First-principles data

tetragonal RuPrGe (P4/nmm, No. 129) by PBEsol, harmonic -> top of the phonon spectrum by PBEsol 259 cm⁻¹, most imaginary phonon (negative, or 0 if there is none) by PBEsol 0 cm⁻¹, lowest optical phonon at Γ (negative if imaginary) by PBEsol 99 cm⁻¹, mean frequency of Ge's vibrations by PBEsol 182 cm⁻¹, root-mean-square displacement of Ge along one axis at 298 K by PBEsol 0.083 Å, root-mean-square displacement of Ge along one axis at 0 K by PBEsol 0.0396 Å